Within DFT-r2SCAN, Li2ScTlS2Se2 (P1, no. 1) (uniaxial strain ε = -0.75% along [010]) is found to have an E(ε) − E(0) of 0.084 meV per atom and an applied uniaxial stress (σ > 0 for tension) of -0.148 GPa.
ordered Rb2Sn0.5Ge1.5SbBi (Cm, no. 8) was studied in DFT-PBEsol (remark: doubtful: the gap is so narrow that the bands may be crossed or inverted), where its theoretical VBM–CBM gap equals 0.14 eV.
LaRhP (I41md, no. 109) was studied in r²SCAN+rVV10, where its V/N equals 20.3 Å³ per atom.
Ti6CuRu2Zn3 (Cmmm, no. 65) was studied in DFT-r2SCAN, where its electronic density of states near the Fermi level (within about 0.4 eV) equals 0.679 states/eV per atom, its highest Γ-point phonon frequency of the simulation cell equals 292.1 cm^-1 and its Ti2RuZn–Ti2CuZn mixing energy (P4/mmm endmembers as reference) equals 9.947 meV per atom.